DFT (r2SCAN) predicts that Cu5 Pd1 Zn4 [#12] has an elastic tensor component C44 of 80.5 GPa, an elastic tensor component C55 of 27.4 GPa, an elastic tensor component C66 of 71.9 GPa, an elastic tensor component C15 of 17.7 GPa, an elastic tensor component C25 of 5.9 GPa and an elastic tensor component C35 of -22.6 GPa.